First-principles data

Task: estimate the rev-vdW-DF2 result for the band of the O-H stretch of OH bonded to two Al (the lower in wavenumber of 2 such; one mode per cell) at the reacting site before the step O-H* + Ru(EtCp)2 → O-Ru(EtCp)* + EtCpH on hydroxylated (0001) surface of α-Al2O3 at a bridging OH coverage of 15.3 nm⁻² (in-plane cell area of 1.4 nm²).
Answer: average bond length for the stretching mode 0.972 Å

Task: estimate the PBEsol result for the band of the Hf-N stretch of N bonded to two C and Hf (mixed with the rock of CH3 bonded to C; 2 modes per cell) at the reacting site after the step Hf(NEtMe)4 → Hf(NEtMe)3* + NEtMe* on clean Si(100)-p(2×2) with buckled dimers (in-plane cell area of 1.2 nm²) (remark: the product may have lower forms).
Answer: average bond length for the stretching mode 2.002 Å

Q: What does r²SCAN+rVV10 give for the band of the Si-O stretch of OH bonded to Hf and Si (one mode per cell) at the reacting site after the step Hf-O-H* + Ti(OMe)4 → Hf-O-Ti(OMe)3* + MeOH (earlier: HfCl4 binds at O-H and loses Cl as HCl, then H2O replaces the grafted group's Cl with OH, releasing HCl (three times)) on (101) surface of α-cristobalite SiO2 with 4.9 Q³ silanols/nm² (in-plane cell area of 1.6 nm²) (remark: the product may have lower forms)?
A: The average bond length for the stretching mode is 1.666 Å and the Cartesian spring constant between the bonded atoms along the internuclear axis is 20.4 eV/Å².

Task: estimate the rev-vdW-DF2 result for the band of the N-H stretch of weakly hydrogen-bonded NH bonded to two Si (one mode per cell) at the reacting site after the step N-H* + Hf(OMe)4 → N-Hf(OMe)3* + MeOH on (0001) face of beta-Si3N4 carrying 6.0 NH2 sites and 6.0 NH sites per nm² (in-plane cell area of 1.5 nm²) (remark: the product may have lower forms).
Answer: average bond length for the stretching mode 1.025 Å

Task: estimate the r²SCAN+rVV10 result for the band of the antisymmetric Ru-C stretch of CH bonded to two C and Ru (mixed with the skeletal bend at Ru bonded to 10 C; skeletal bend at C bonded to three C and Ru; the higher in wavenumber of 2 such; one mode per cell) at the reacting site after the step Ru(EtCp)2 → C14H17Ru* + H* (Ru(EtCp)2 dissociates at a C-H bond of an ethyl's CH3) on Ir(111) with 0.25 ML of O in fcc hollows, (2×2) (in-plane cell area of 1.0 nm²) (remark: the product may have lower forms).
Answer: average bond length for the stretching mode 2.192 Å, Cartesian spring constant between the bonded atoms along the internuclear axis 5.9 eV/Å² and share of the assigned vibration in the band 38 %

Q: What does rev-vdW-DF2 give for the band of the Ru-O stretch of O bonded to Hf and three Ru (3 modes per cell) at the reacting site after the step Hf(NMe2)4 → Hf(NMe2)3* + NMe2* on Ru(0001) covered by a quarter monolayer of hcp-hollow O in a (2×2) structure (in-plane cell area of 1.0 nm²) (remark: the product may have lower forms)?
A: The average bond length for the stretching mode is 2.099 Å.

Q: What does rev-vdW-DF2 give for the band of the O-H stretch of OH bonded to Ga and In (one mode per cell) at the reacting site after the step O-H* + O-SiH2(NEt2)* → (O)2SiH2* + HNEt2 (earlier: SiH2(NEt2)2 binds at O-H and loses NEt2 as HNEt2) on amorphous InGaZnO4 with 6.9 OH per nm² (1.2 nm² cell) (remark: one small patch, and a learned potential made the glass; the product may have lower forms)?
A: The average bond length for the stretching mode is 0.976 Å.

Q: What does r²SCAN+rVV10 give for the band of the symmetric Ru-Al stretch of Al bonded to eight Al and Ru (mixed with the motion of the slab's own bonds; one mode per cell) at the reacting site after the step RuCp2 → Ru(C5H5)* + C5H5* on pristine Al(111) slab (in-plane cell area of 1.1 nm²) (remark: the product may have lower forms)?
A: The average bond length for the stretching mode is 2.368 Å and the Cartesian spring constant between the bonded atoms along the internuclear axis is 7.5 eV/Å².

Task: estimate the r²SCAN+rVV10 result for the band of the antisymmetric C-H stretch of CH3 bonded to Si (2 modes per cell) at the reacting site after the step SiMe3(NMe2) → SiMe3* + NMe2* on pristine Mo(110) slab (in-plane cell area of 1.1 nm²) (remark: the product may have lower forms).
Answer: average bond length for the stretching mode 1.094 Å and Cartesian spring constant between the bonded atoms along the internuclear axis 30.2 eV/Å²

Task: estimate the rev-vdW-DF2 result for the band of the antisymmetric Mo-O stretch of O bonded to Hf and Mo (mixed with the bend of OH bonded to two Hf; the lower in wavenumber of 2 such; one mode per cell) at the reacting site after the step O-H* + O-MoO2Cl* → (O)2MoO2* + HCl (earlier: MoO2Cl2 binds at O-H and loses Cl as HCl) on HfO2(-111) (monoclinic, hydroxylated, terminal OH 2.3/nm², bridging OH 2.3/nm²) (in-plane cell area of 1.3 nm²) (remark: other bonds also changed, which the equation doesn't show; the product may have lower forms).
Answer: average bond length for the stretching mode 1.830 Å

Q: What does r²SCAN+rVV10 give for the band of the antisymmetric Mo-O stretch of O bonded to Mo (one mode per cell) at the reacting site after the step O-H* + MoO2Cl2 → O-MoO2Cl* + HCl on GaAs(110) with all Ga on-top sites singly occupied by OH and all As on-top sites by H (in-plane cell area of 1.4 nm²) (remark: the product may have lower forms)?
A: The average bond length for the stretching mode is 1.704 Å and the Cartesian spring constant between the bonded atoms along the internuclear axis is 45.5 eV/Å².

Task: estimate the PBEsol result for the band of the C-H stretch of CH3 bonded to N (the lower in wavenumber of 2 such; one mode per cell) at the reacting site after the step SiMe3(NMe2) → SiMe3* + NMe2* on bare (110) facet of InP (in-plane cell area of 1.5 nm²) (remark: the product may have lower forms).
Answer: average bond length for the stretching mode 1.116 Å